Relaxed structures from a DFT study of these cases:
- a regular Si-Si bond with added H and F near the interface of SiO2 on Si0.75Ge0.25(001) strained to Si
- a regular Si-Si bond near the interface of SiO2 on Si0.75Ge0.25(001) strained to Si

They can include metastable forms and reference structures, such as a clean host or a free molecule. Learned potentials proposed many of the starting structures, and made any amorphous part.

A periodic cell (FGe20H7O69Si113, charge +1, net moment 1 μB), relaxed in r2SCAN:
210
Lattice="10.8886 0 0 0 10.8886 0 0.5327 0.1803 30.2467" pbc="T T T"
O 2.82 8.214 0.138
O 8.34 2.722 0.251
Si 4.429 4.119 0.629
Si 1.657 7.121 0.563
Si 3.945 9.336 0.595
Si 1.286 1.313 0.688
Si 7.464 7.391 0.733
Si 9.155 9.118 0.721
Si 7.266 1.577 0.756
Si 9.45 3.803 0.818
Si 2.825 5.43 1.819
Si 2.838 0.061 1.94
Si 5.594 8.222 1.916
Si 8.329 5.545 1.956
Si 0.107 8.223 1.954
Si 5.702 2.781 2.058
Si 8.317 10.862 2.086
Si 0.07 2.645 2.163
Si 4.217 6.793 3.221
Si 4.229 1.412 3.301
Si 1.522 4.098 3.299
Si 1.492 9.574 3.31
Si 7.02 4.168 3.38
Si 9.716 6.823 3.355
Si 6.869 9.564 3.383
Si 9.638 1.303 3.489
Si 2.891 8.189 4.632
Si 2.894 2.775 4.691
Ge 0.161 5.432 4.745
Ge 5.549 5.471 4.719
Si 8.314 8.204 4.697
Ge 5.527 0.037 4.771
Si 8.334 2.775 4.767
Ge 0.151 10.843 4.815
Ge 1.543 1.411 6.125
Ge 6.955 1.422 6.148
Si 4.215 4.094 6.121
Ge 1.558 6.852 6.104
Ge 6.961 6.851 6.119
Si 4.178 9.512 6.114
Si 9.688 4.076 6.157
Si 9.641 9.502 6.155
Si 0.152 2.741 7.542
Si 5.573 2.776 7.525
Si 8.323 5.446 7.503
Si 2.896 5.461 7.517
Si 0.142 8.179 7.509
Si 5.564 8.205 7.512
Si 2.869 10.884 7.512
Si 8.327 10.905 7.524
Si 4.216 1.391 8.835
Si 9.668 6.822 8.843
Si 9.67 1.385 8.899
Si 1.54 4.089 8.862
Si 6.972 4.096 8.876
Si 4.228 6.836 8.888
Si 1.508 9.526 8.869
Si 6.96 9.54 8.853
Si 2.909 2.749 10.235
Ge 11.027 5.446 10.227
Si 8.318 8.175 10.216
Ge 5.576 10.916 10.22
Si 8.327 2.764 10.277
Ge 5.604 5.454 10.282
Si 2.874 8.203 10.266
Ge 11.018 10.862 10.287
Ge 1.573 1.376 11.641
Si 9.622 9.476 11.647
Si 4.248 9.552 11.623
Ge 6.934 1.402 11.666
Si 4.239 4.072 11.655
Si 9.673 4.129 11.652
Ge 1.51 6.815 11.664
Ge 7.002 6.844 11.697
Si 11.07 2.781 12.951
Si 2.923 5.442 13.025
Si 5.594 8.243 13.026
Si 8.258 10.829 12.998
Si 2.963 10.902 13.043
Si 5.583 2.781 13.099
Si 8.375 5.473 13.114
Si 10.956 8.13 13.05
Si 9.644 1.401 14.156
Si 1.557 9.469 14.243
Si 1.562 4.067 14.345
Si 4.254 6.873 14.35
Si 4.269 1.388 14.476
Si 6.993 4.126 14.45
Si 6.926 9.523 14.48
Si 9.65 6.833 14.588
Si 10.845 10.705 15.327
H 9.822 9.644 15.537
Si 8.365 2.647 15.669
Si 2.78 8.11 15.705
Si 2.969 2.83 15.808
Ge 11.089 5.351 15.817
Ge 5.676 5.615 15.78
Ge 5.592 10.898 15.927
Si 8.166 8.155 15.969
O 0.362 0.341 16.805
Si 10.064 3.548 16.969
Si 4.154 4.424 17.016
O 2.169 2.138 17.076
Si 1.81 6.474 17.142
Si 3.901 9.604 17.055
Si 7.334 1.157 17.157
Si 0.638 1.784 17.48
Ge 6.719 7.027 17.501
O 3.009 5.455 17.589
O 8.508 10.987 17.635
H 2.947 10.55 17.689
Si 8.863 9.407 17.794
O 5.001 3.845 18.275
H 9.617 3.96 18.312
O 10.339 8.917 18.273
O 6.845 1.976 18.473
O 1.165 6.991 18.54
Si 5.169 8.521 18.63
O 0.486 1.522 19.044
Si 6.29 3.354 19.119
O 9.519 6.444 19.088
F 8.052 8.995 19.131
O 7.502 4.44 19.179
Si 10.693 7.585 19.171
Si 7.952 6.009 19.362
O 5.654 9.868 19.45
O 4.583 7.497 19.769
Si 10.906 1.213 20.538
O 5.75 3.07 20.596
O 9.289 1.048 20.701
O 11.002 8.046 20.684
O 7.745 6.338 20.949
Si 5.535 10.353 20.996
O 0.671 10.68 20.985
O 4.597 0.761 21.156
O 3.171 2.917 21.298
O 0.521 2.471 21.386
Si 4.469 7.609 21.39
Si 4.652 2.333 21.524
O 7 10.744 21.528
Si 10.911 9.349 21.646
Si 8.542 0.142 21.835
O 1.507 4.866 21.847
O 2.961 7.182 21.779
O 4.846 9.13 21.817
O 9.338 9.624 21.935
Si 1.76 3.256 22.039
O 5.486 6.612 22.141
Si 6.999 6.109 22.378
Si 2.302 6.006 22.671
O 7.014 4.548 22.834
O 5.19 2.58 23.034
O 0.801 9.07 23.025
O 8.672 0.924 23.236
O 3.512 5.218 23.403
O 1.744 2.743 23.564
O 7.649 6.981 23.582
Si 6.237 3.526 23.833
O 1.377 6.645 23.825
H 2.26 3.203 24.232
Si 0.648 8.022 24.241
O 9.991 7.698 24.469
Si 8.105 1.212 24.708
O 7.238 2.576 24.669
O 5.43 4.415 24.925
Si 3.993 5.138 24.931
Si 8.541 7.209 24.913
O 7.199 10.824 25.173
O 2.85 4.22 25.632
O 4.091 6.609 25.572
O 1.272 8.631 25.584
O 9.374 1.452 25.688
O 8.664 5.801 25.724
O 7.944 8.364 25.893
O 5.436 8.88 25.991
H 2.82 10.587 26.045
Si 6.899 9.573 26.161
O 0.778 2.735 26.423
Si 4.553 7.697 26.675
Si 2.135 9.453 26.672
Si 10.165 2.254 26.839
Si 2.066 3.584 26.889
O 9.335 3.609 27.19
Si 8.955 5.188 27.191
O 3.239 8.414 27.297
O 3.121 2.608 27.629
O 5.278 4.184 27.669
O 6.975 10.192 27.668
O 5.409 6.87 27.792
O 1.139 10.015 27.822
O 1.671 4.81 27.856
O 10.191 6.03 27.863
O 5.414 1.475 27.955
O 10.33 1.207 28.078
O 7.612 5.373 28.072
Si 4.589 2.831 28.257
Si 6.029 5.473 28.334
Si 6.18 0.252 28.704
Si 0.575 5.568 28.758
Si 11.018 10.809 28.793
O 9.918 9.768 29.396
O 1.347 6.789 29.493
H 7.722 7.332 29.546
O 5.107 10.222 29.508
O 7.229 0.947 29.715
O 10.901 4.507 29.834
H 2.351 2.431 29.945
O 4.461 3.108 29.855
O 5.784 5.384 29.947
O 0.906 0.403 30.128

A periodic cell (FGe20H7O69Si113), relaxed in r2SCAN:
210
Lattice="10.8886 0 0 0 10.8886 0 0.5327 0.1803 30.2467" pbc="T T T"
O 2.803 8.207 0.138
O 8.32 2.719 0.245
Si 1.643 7.114 0.579
Si 3.924 9.331 0.612
Si 1.274 1.31 0.708
Si 4.408 4.113 0.651
Si 7.451 7.391 0.748
Si 9.142 9.112 0.743
Si 7.248 1.575 0.767
Si 9.43 3.796 0.828
Si 2.806 5.426 1.827
Si 2.824 0.057 1.949
Si 5.577 8.221 1.921
Si 8.318 5.541 1.957
Si 0.097 8.216 1.96
Si 5.69 2.778 2.063
Si 8.298 10.861 2.089
Si 0.046 2.639 2.17
Si 4.204 6.789 3.233
Si 4.215 1.411 3.313
Si 1.502 4.092 3.309
Si 1.478 9.57 3.324
Si 7.008 4.167 3.391
Si 9.702 6.818 3.364
Si 6.852 9.562 3.391
Si 9.621 1.296 3.503
Si 2.879 8.189 4.63
Si 2.881 2.775 4.69
Ge 0.145 5.429 4.749
Ge 5.538 5.466 4.718
Si 8.3 8.202 4.693
Ge 5.514 0.034 4.774
Si 8.323 2.773 4.765
Ge 0.141 10.843 4.814
Ge 1.532 1.411 6.132
Si 4.201 4.094 6.125
Ge 1.546 6.855 6.106
Ge 6.949 6.851 6.124
Si 4.164 9.51 6.121
Ge 6.943 1.424 6.152
Si 9.672 4.074 6.165
Si 9.629 9.5 6.153
Si 0.141 2.741 7.537
Si 5.561 2.778 7.516
Si 8.31 5.445 7.501
Si 2.885 5.465 7.506
Si 5.556 8.206 7.507
Si 11.017 8.181 7.498
Si 2.857 10.887 7.509
Si 8.321 10.906 7.508
Si 4.209 1.395 8.833
Si 9.658 6.826 8.841
Si 6.959 9.543 8.844
Si 9.656 1.385 8.896
Si 1.529 4.095 8.856
Si 6.957 4.095 8.878
Si 4.215 6.838 8.886
Si 1.492 9.527 8.865
Si 2.903 2.761 10.219
Ge 11.019 5.451 10.21
Si 8.312 8.181 10.207
Ge 5.585 10.924 10.196
Si 8.313 2.76 10.268
Ge 5.589 5.457 10.271
Si 2.861 8.206 10.251
Ge 11.004 10.864 10.276
Ge 1.563 1.389 11.619
Si 9.663 4.135 11.631
Si 9.615 9.48 11.647
Si 4.255 9.562 11.587
Ge 6.924 1.399 11.678
Si 4.228 4.079 11.657
Ge 1.496 6.817 11.66
Ge 6.99 6.847 11.686
Si 11.063 2.797 12.924
Si 2.909 5.447 13.021
Si 10.947 8.131 13.043
Si 5.58 8.251 12.998
Si 8.249 10.821 13.007
Si 2.993 10.931 12.985
Si 5.565 2.783 13.1
Si 8.364 5.471 13.087
Si 9.632 1.431 14.138
Si 1.611 9.486 14.164
Si 1.544 4.07 14.347
Si 4.243 6.891 14.337
Si 6.988 4.127 14.438
Si 4.239 1.404 14.492
Si 6.901 9.506 14.479
Si 9.606 6.835 14.573
Si 11.001 10.833 15.242
F 9.994 9.623 15.604
Si 8.36 2.66 15.67
Si 2.779 8.148 15.689
Si 2.952 2.864 15.84
Ge 11.065 5.373 15.789
Ge 5.658 5.614 15.753
Ge 5.581 10.906 15.91
Si 8.093 8.114 15.978
O 0.531 0.454 16.704
Si 10.051 3.584 16.969
Si 4.128 4.475 17.007
Si 7.312 1.168 17.142
Si 1.773 6.519 17.104
Si 3.902 9.624 17.066
O 2.193 2.291 17.205
Si 0.655 1.858 17.495
Ge 6.664 6.999 17.509
O 8.468 0.112 17.649
O 2.984 5.517 17.572
H 2.956 10.575 17.706
Si 8.715 9.385 17.831
O 4.969 3.913 18.284
H 9.599 3.997 18.311
O 6.786 2.001 18.442
O 10.196 8.969 18.403
O 1.097 7.056 18.484
Si 5.148 8.501 18.635
O 0.401 1.463 19.019
H 7.844 8.977 18.963
Si 6.25 3.374 19.105
O 9.479 6.454 19.125
O 7.48 4.437 19.207
Si 10.642 7.607 19.186
Si 7.911 6.012 19.372
O 5.719 9.805 19.485
O 4.526 7.502 19.783
Si 10.86 1.196 20.528
O 5.708 3.07 20.581
O 9.246 1.039 20.727
O 11.02 8.017 20.706
O 7.693 6.353 20.962
Si 5.521 10.333 21.008
O 0.636 10.676 21.003
O 4.579 0.744 21.112
O 0.489 2.472 21.345
O 3.134 2.889 21.291
Si 4.423 7.61 21.4
Si 4.62 2.314 21.5
Si 10.889 9.33 21.646
O 6.966 10.738 21.587
O 1.482 4.858 21.832
O 2.917 7.186 21.799
O 4.802 9.131 21.833
O 9.301 9.584 21.893
Si 8.521 11.004 21.857
Si 1.722 3.245 22.02
O 5.437 6.612 22.156
Si 6.95 6.103 22.386
Si 2.26 5.997 22.674
O 6.964 4.537 22.823
O 5.157 2.55 23.013
O 0.756 9.073 23.044
O 8.694 0.858 23.273
O 3.467 5.208 23.409
O 1.685 2.735 23.546
O 7.597 6.961 23.604
Si 6.199 3.499 23.815
O 1.318 6.628 23.818
H 2.188 3.195 24.226
Si 0.601 8.009 24.246
O 9.94 7.696 24.462
O 7.217 2.549 24.63
Si 8.083 1.187 24.721
O 5.388 4.375 24.913
Si 3.958 5.112 24.934
Si 8.5 7.197 24.927
O 7.161 10.81 25.183
O 2.812 4.193 25.626
O 4.069 6.581 25.578
O 1.229 8.6 25.594
O 9.332 1.445 25.717
O 8.644 5.792 25.737
O 7.907 8.352 25.907
O 5.401 8.863 25.995
H 2.786 10.552 26.027
Si 6.861 9.561 26.176
O 0.749 2.718 26.431
Si 4.522 7.677 26.682
Si 2.098 9.43 26.674
Si 10.137 2.245 26.863
Si 2.035 3.572 26.899
O 9.312 3.605 27.203
Si 8.933 5.184 27.211
O 3.201 8.39 27.293
O 3.095 2.605 27.64
O 5.25 4.179 27.671
O 6.938 10.186 27.676
O 1.639 4.812 27.845
O 5.383 6.86 27.797
O 1.108 10.01 27.814
O 10.166 6.028 27.878
O 5.387 1.47 27.959
O 10.307 1.198 28.095
O 7.583 5.367 28.076
Si 4.565 2.826 28.271
Si 6.001 5.463 28.349
Si 6.152 0.251 28.721
Si 0.554 5.562 28.773
Si 11.001 10.8 28.81
O 9.906 9.759 29.41
O 1.333 6.779 29.501
O 5.079 10.22 29.516
H 7.712 7.336 29.558
O 7.207 0.949 29.716
O 10.884 4.488 29.833
O 4.444 3.105 29.864
H 2.335 2.433 29.967
O 5.758 5.377 29.955
O 0.912 0.396 30.124

A periodic cell (FGe20H7O69Si113, charge +1, net moment 1 μB), relaxed in r2SCAN:
210
Lattice="10.8886 0 0 0 10.8886 0 0.5327 0.1803 30.2467" pbc="T T T"
O 2.821 8.229 0.143
O 8.32 2.743 0.249
Si 4.389 4.094 0.635
Si 1.67 7.13 0.582
Si 3.943 9.348 0.615
Si 1.274 1.285 0.668
Si 9.148 9.09 0.744
Si 7.26 1.583 0.757
Si 7.443 7.396 0.754
Si 9.421 3.811 0.863
Si 2.813 5.434 1.818
Si 2.832 0.076 1.939
Si 5.58 8.236 1.927
Si 5.674 2.765 2.043
Si 8.297 5.552 1.971
Si 0.102 8.214 1.958
Si 0.059 2.632 2.146
Si 8.31 10.867 2.066
Si 4.196 6.807 3.223
Si 4.208 1.424 3.31
Si 1.496 4.106 3.287
Si 1.47 9.591 3.305
Si 6.974 4.177 3.373
Si 9.694 6.833 3.36
Si 6.855 9.591 3.377
Si 9.619 1.31 3.482
Si 2.87 8.213 4.61
Si 2.874 2.803 4.671
Si 8.311 2.795 4.733
Ge 0.138 5.444 4.731
Ge 5.52 5.487 4.705
Si 8.3 8.234 4.674
Ge 5.511 0.056 4.761
Ge 0.131 10.863 4.795
Ge 1.513 1.445 6.099
Ge 6.929 1.461 6.131
Si 4.179 4.128 6.113
Si 9.649 4.104 6.136
Ge 1.529 6.886 6.082
Ge 6.932 6.888 6.083
Si 4.151 9.539 6.097
Si 9.614 9.537 6.141
Si 8.301 0.059 7.49
Si 5.547 2.819 7.494
Si 11.01 2.775 7.5
Si 2.865 5.505 7.488
Si 8.289 5.494 7.456
Si 5.547 8.24 7.473
Si 11.006 8.222 7.474
Si 2.839 10.926 7.468
Si 4.178 1.436 8.793
Si 1.497 4.134 8.823
Si 6.935 4.164 8.838
Si 9.626 6.878 8.797
Si 1.481 9.578 8.835
Si 6.932 9.586 8.818
Si 9.637 1.436 8.866
Si 4.203 6.888 8.852
Ge 5.534 0.071 10.157
Si 2.875 2.804 10.179
Si 8.298 2.841 10.211
Ge 5.564 5.514 10.246
Ge 10.978 5.503 10.156
Si 8.293 8.233 10.176
Si 2.863 8.266 10.213
Ge 10.988 10.917 10.24
Ge 1.534 1.444 11.592
Ge 6.873 1.491 11.565
Si 4.184 4.135 11.612
Si 9.626 4.215 11.6
Ge 1.478 6.869 11.569
Si 9.597 9.542 11.61
Si 4.22 9.621 11.595
Ge 6.958 6.922 11.658
Si 11.059 2.901 12.875
Si 8.211 10.957 12.88
Si 2.942 0.108 12.993
Si 5.532 2.837 13.024
Si 2.854 5.511 12.957
Si 10.978 8.185 12.972
Si 5.574 8.326 13.004
Si 8.317 5.547 13.065
Si 9.586 1.558 14.033
Si 1.595 9.514 14.195
Si 1.518 4.153 14.332
Si 4.184 6.932 14.269
Si 4.22 1.49 14.446
Si 6.915 4.178 14.38
Si 6.904 9.695 14.404
Si 9.656 6.893 14.489
H 9.69 9.684 14.828
Si 10.735 10.724 15.013
Si 8.27 2.684 15.599
Ge 5.513 5.591 15.699
Si 2.771 8.163 15.686
Si 2.791 2.789 15.801
Ge 11 5.379 15.811
Si 8.302 8.387 15.791
Ge 5.511 0.107 15.907
O 1.762 1.722 16.621
O 10.563 10.924 16.753
Si 9.922 3.553 16.965
Si 3.962 4.472 17.12
Si 1.678 6.595 17.096
Ge 6.729 7.184 17.088
Si 3.919 9.617 17.075
Si 7.187 1.306 17.164
Si 0.324 1.599 17.358
Si 9.241 9.88 17.398
O 2.832 5.556 17.637
O 8.214 0.173 17.82
H 2.955 10.506 17.787
H 9.463 3.913 18.326
O 6.833 2.355 18.363
O 4.858 4.07 18.425
O 0.97 7.327 18.37
Si 5.312 8.495 18.535
O 9.861 9.065 18.646
O 0.396 1.151 18.883
Si 6.232 3.633 19.166
O 7.319 4.867 19.269
Si 10.596 7.735 19.285
O 5.954 9.789 19.337
O 9.585 6.449 19.356
O 4.684 7.493 19.669
F 7.381 7.459 19.923
Si 8.149 6.06 20.008
Si 11.007 1.236 20.475
O 5.854 3.154 20.647
O 11.128 8.179 20.739
O 9.414 1.182 20.783
O 4.751 0.731 20.904
O 0.74 2.631 20.935
Si 5.734 10.335 20.856
O 0.794 10.8 21.131
O 3.315 2.864 21.302
Si 4.708 7.578 21.297
O 7.137 10.842 21.433
Si 4.785 2.251 21.475
O 8.254 5.779 21.584
O 1.741 4.953 21.65
O 5.113 9.099 21.708
Si 11.009 9.453 21.746
O 3.206 7.232 21.781
Si 8.636 0.255 21.875
Si 1.866 3.335 21.852
O 5.75 6.522 21.948
O 9.429 9.735 21.974
Si 2.464 6.054 22.593
Si 7.062 5.926 22.691
O 5.29 2.286 23.01
O 0.821 9.117 23.148
O 8.656 1.017 23.286
O 1.564 2.832 23.348
O 6.823 4.443 23.253
O 3.61 5.232 23.393
O 1.436 6.65 23.677
O 7.505 6.934 23.872
Si 6.076 3.255 24.045
H 1.845 3.33 24.125
Si 0.653 7.941 24.25
O 9.992 7.561 24.415
Si 8.107 1.11 24.799
O 7.103 2.369 24.909
Si 3.873 5.023 24.967
O 5.051 3.938 25.083
Si 8.59 7.127 25.063
O 7.329 10.618 25.152
O 2.518 4.348 25.551
O 4.21 6.446 25.631
O 1.246 8.424 25.656
O 9.376 1.384 25.76
O 8.736 5.689 25.801
O 5.545 8.736 25.987
H 2.769 10.434 25.958
O 8.095 8.277 26.099
Si 6.984 9.458 26.232
O 0.761 2.663 26.465
Si 4.629 7.594 26.698
Si 2.139 9.319 26.674
Si 10.166 2.175 26.922
Si 2.022 3.573 26.885
O 9.348 3.527 27.304
Si 9.014 5.116 27.287
O 3.299 8.326 27.263
O 3.221 2.658 27.446
O 5.408 4.17 27.699
O 6.971 10.179 27.684
O 1.178 9.924 27.831
O 10.266 5.982 27.873
O 5.48 6.84 27.859
O 5.415 1.462 27.959
O 1.702 4.711 27.972
O 10.363 1.114 28.13
Si 4.624 2.845 28.221
O 7.696 5.369 28.177
Si 6.107 5.451 28.414
Si 6.179 0.248 28.719
Si 0.619 5.547 28.819
Si 11.055 10.705 28.822
O 9.94 9.675 29.399
O 1.394 6.795 29.487
O 5.106 10.224 29.519
H 7.698 7.366 29.563
O 7.24 0.953 29.703
O 4.386 3.141 29.804
H 2.289 2.36 29.856
O 10.897 4.544 29.911
O 5.813 5.356 30.009
O 0.941 0.295 30.156

A periodic cell (FGe20H7O69Si113), relaxed in r2SCAN:
210
Lattice="10.8886 0 0 0 10.8886 0 0.5327 0.1803 30.2467" pbc="T T T"
O 2.825 8.234 0.138
O 8.321 2.748 0.244
Si 4.395 4.095 0.625
Si 1.676 7.133 0.579
Si 3.949 9.352 0.613
Si 1.278 1.29 0.662
Si 9.155 9.094 0.743
Si 7.263 1.585 0.752
Si 7.446 7.402 0.754
Si 9.42 3.815 0.866
Si 2.818 5.435 1.813
Si 2.835 0.081 1.935
Si 5.583 8.241 1.927
Si 5.677 2.768 2.038
Si 8.297 5.557 1.974
Si 0.107 8.217 1.957
Si 0.058 2.632 2.144
Si 8.314 10.872 2.063
Si 4.197 6.811 3.222
Si 4.209 1.431 3.309
Si 1.496 4.111 3.282
Si 1.472 9.598 3.305
Si 6.972 4.182 3.373
Si 9.695 6.839 3.361
Si 6.857 9.598 3.376
Si 9.618 1.315 3.485
Si 2.871 8.22 4.611
Si 2.874 2.811 4.671
Si 8.31 2.802 4.735
Ge 0.141 5.451 4.73
Ge 5.52 5.494 4.707
Si 8.301 8.243 4.676
Ge 5.513 0.065 4.761
Ge 0.132 10.871 4.797
Ge 1.512 1.456 6.101
Ge 6.928 1.471 6.135
Si 4.176 4.138 6.115
Si 9.648 4.114 6.138
Ge 1.528 6.895 6.085
Ge 6.931 6.9 6.086
Si 4.152 9.549 6.098
Si 9.613 9.547 6.143
Si 2.839 0.049 7.471
Si 8.301 0.07 7.495
Si 5.545 2.83 7.498
Si 11.009 2.787 7.504
Si 2.864 5.516 7.493
Si 8.289 5.507 7.458
Si 11.005 8.233 7.478
Si 5.546 8.251 7.478
Si 4.175 1.449 8.799
Si 1.493 4.149 8.829
Si 6.932 4.179 8.84
Si 9.623 6.892 8.802
Si 1.481 9.591 8.838
Si 6.93 9.599 8.825
Si 9.636 1.45 8.87
Si 4.202 6.9 8.858
Ge 5.534 0.087 10.164
Si 2.872 2.818 10.187
Si 8.295 2.857 10.214
Ge 10.975 5.519 10.164
Si 8.29 8.246 10.185
Si 2.859 8.279 10.217
Ge 10.989 10.932 10.243
Ge 5.565 5.528 10.254
Ge 1.53 1.462 11.602
Ge 6.871 1.514 11.57
Si 4.181 4.149 11.621
Si 9.619 4.232 11.607
Ge 1.475 6.885 11.578
Si 4.217 9.634 11.598
Si 9.597 9.561 11.614
Ge 6.955 6.937 11.671
Si 8.208 0.089 12.88
Si 11.054 2.922 12.885
Si 2.942 0.123 12.999
Si 5.533 2.858 13.037
Si 2.859 5.535 12.966
Si 10.972 8.201 12.98
Si 5.566 8.344 13.012
Si 8.312 5.559 13.082
Si 9.575 1.584 14.041
Si 1.591 9.534 14.2
Si 1.517 4.175 14.34
Si 4.194 6.937 14.287
Si 6.886 4.216 14.407
Si 6.913 9.71 14.4
Si 4.218 1.504 14.455
Si 9.632 6.932 14.502
H 9.685 9.715 14.806
Si 10.728 10.745 15.01
Si 8.252 2.711 15.604
Si 2.776 8.182 15.687
Si 2.8 2.816 15.811
Ge 10.987 5.404 15.81
Ge 5.562 5.687 15.755
Si 8.219 8.366 15.816
Ge 5.508 0.104 15.904
O 1.769 1.746 16.63
O 10.567 10.932 16.748
Si 9.915 3.57 16.96
Si 3.994 4.511 17.112
Si 1.681 6.608 17.092
Si 3.972 9.574 17.099
Si 7.181 1.307 17.163
Si 0.32 1.608 17.346
Ge 7.013 6.972 17.304
Si 9.221 9.866 17.374
O 2.831 5.566 17.631
O 8.221 0.183 17.809
H 3.01 10.459 17.824
H 9.464 3.923 18.326
O 6.814 2.334 18.378
O 4.863 4.081 18.431
O 0.969 7.334 18.37
Si 5.441 8.421 18.478
O 9.847 9.056 18.631
O 0.393 1.171 18.878
Si 6.212 3.604 19.195
Si 10.59 7.735 19.281
O 5.983 9.76 19.326
O 7.324 4.783 19.408
O 9.615 6.435 19.414
O 4.747 7.451 19.632
Si 8.147 6.06 20.012
F 7.433 7.499 20.089
Si 10.97 1.246 20.46
O 5.775 3.087 20.65
O 11.138 8.207 20.727
O 9.375 1.17 20.753
Si 5.727 10.288 20.837
O 4.707 0.659 20.922
O 0.67 2.645 20.952
O 0.769 10.827 21.14
O 3.249 2.777 21.345
Si 4.74 7.529 21.251
O 7.104 10.84 21.45
Si 4.731 2.18 21.486
O 1.741 4.937 21.628
O 8.282 5.752 21.602
O 3.225 7.197 21.727
O 5.136 9.043 21.697
Si 10.994 9.468 21.735
Si 8.61 0.249 21.858
Si 1.815 3.322 21.86
O 5.745 6.462 21.948
O 9.413 9.736 21.971
Si 2.47 6.045 22.554
Si 7.072 5.882 22.676
O 5.253 2.242 23.021
O 0.802 9.132 23.145
O 6.819 4.398 23.244
O 8.649 1.022 23.27
O 1.48 2.869 23.37
O 3.595 5.216 23.38
O 1.443 6.659 23.634
O 7.487 6.888 23.879
Si 6.054 3.222 24.03
H 1.799 3.371 24.128
Si 0.646 7.933 24.22
O 9.987 7.539 24.393
Si 8.108 1.106 24.782
O 7.077 2.34 24.911
Si 3.871 5.017 24.947
Si 8.587 7.103 25.044
O 5.035 3.919 25.071
O 7.356 10.601 25.148
O 2.514 4.368 25.559
O 4.229 6.441 25.606
O 1.235 8.4 25.639
O 9.379 1.398 25.74
O 8.755 5.672 25.796
H 2.758 10.412 25.93
O 5.552 8.737 25.983
O 8.098 8.252 26.09
Si 6.999 9.444 26.223
O 0.77 2.664 26.468
Si 2.132 9.297 26.649
Si 4.636 7.586 26.677
Si 10.171 2.172 26.909
Si 2.031 3.575 26.884
O 3.298 8.31 27.239
O 9.356 3.52 27.312
Si 9.027 5.111 27.284
O 3.235 2.658 27.432
O 5.433 4.16 27.688
O 6.983 10.169 27.678
O 5.483 6.831 27.843
O 1.179 9.906 27.813
O 5.423 1.453 27.95
O 10.282 5.976 27.866
O 1.714 4.696 27.99
O 10.365 1.098 28.108
Si 4.639 2.841 28.207
O 7.709 5.375 28.174
Si 6.119 5.449 28.403
Si 6.191 0.242 28.71
Si 0.628 5.545 28.822
Si 11.064 10.697 28.806
O 9.95 9.675 29.397
O 1.402 6.798 29.482
O 5.118 10.222 29.515
H 7.7 7.373 29.562
O 7.25 0.953 29.693
O 4.398 3.141 29.79
H 2.296 2.378 29.862
O 10.898 4.556 29.919
O 5.817 5.356 29.996
O 0.961 0.3 30.128
